Task: estimate the DFT (PBEsol) result for the nickel dioxide(1 1 0) surface [No. 87] (d<sub>slab</sub> = 13.3 Å).
Answer: mean nearest-neighbor separation 1.844 angstrom and shortest interatomic distance 1.802 angstrom

Task: estimate the DFT (PBEsol) result for the (0001) surface of alpha-Ga2O3 [R-3c] (6.7 Å film).
Answer: computed E<sub>gap</sub> 3.11 eV
Experimentally, bulk Ga2O3 (α, corundum, R-3c) has a band gap of 5.1 eV.

Task: estimate the DFT (LDA) result for Ba<sub>2</sub>ZrRuO<sub>6</sub> [No. 123] (remark: doubtful: it includes the strain energy of another functional's geometry).
Answer: formation energy from the elements -2.93 eV atom⁻¹

Task: estimate the DFT (r2SCAN) result for the SrPd<sub>2</sub>Ge<sub>2</sub>(1 0 0) surface [No. 139] (d<sub>slab</sub> = 6.5 Å).
Answer: electronic DOS in a window of about ±0.2 eV centered on the Fermi energy 0.497 states/eV per atom

Q: What does rVV10 give for a 2D form of In<sub>5</sub>GaSe<sub>6</sub> [No. 8] (2-layer stack) (remark: doubtful)?
A: The ionisation energy is 5.66 eV.

Q: What does DFT (r2SCAN) give for S3 Se1 V1 W1 [#156]?
A: The electronic DOS in a window of about ±0.4 eV centered on the Fermi energy is 0.129 states/eV per atom, the spin polarization near E<sub>F</sub> is -30.42 % and the largest local magnetic moment (spin contribution) is 0.858 μ_B.

Q: What does DFT (PBE) give for 3C-silicon carbide?
A: The longitudinal wave speed c<sub>L</sub> in a polycrystal is 12.08 km s⁻¹, the transverse elastic wave velocity in the polycrystal is 7.657 km s⁻¹ and the Θ<sub>D</sub> (elastic) is 1143 K.
In experiments on SiC (F-43m), the longitudinal speed of sound is 11.2 km/s (cubic) and the Debye temperature is 1200 K (3C). In experiments on SiC (phase not stated), the transverse speed of sound is 7.2 km/s (ceramic, armour-grade tile, density 3.155 g/cm3, ultrasonic).

Q: What does DFT (PBEsol) give for ordered W<sub>0.25</sub>Mo<sub>0.75</sub>C [No. 44]?
A: The electronic DOS in a window of about ±0.2 eV centered on the Fermi energy is 0.194 states/eV per atom, the modulus of rigidity (Hill average) is 268.5 GPa and the Young's modulus E in the Hill approximation is 652.6 GPa.

Q: What does HSE06@PBE give for the ordered CsBr<sub>0.5</sub>I<sub>0.5</sub>(1 1 0) surface [No. 123] (d<sub>slab</sub> = 15.5 Å)?
A: The EA is 1.23 eV.

Task: estimate the DFT (PBE) result for the L12 TiZn<sub>3</sub>(1 1 1) surface [No. 221] (d<sub>slab</sub> = 8.9 Å).
Answer: electron work function 4.08 eV

Task: estimate the DFT (PBEsol) result for the (10-10) surface of wurtzite InP [P63mc] (14.4 Å film).
Answer: ionisation energy 5.14 eV
In experiments on InP (phase not stated), the ionisation energy is 5.69 eV (photothreshold).

Task: estimate the DFT (PBEsol) result for In<sub>2</sub>AlGaO<sub>6</sub> [No. 8].
Answer: formation energy from the elements -2.08 eV atom⁻¹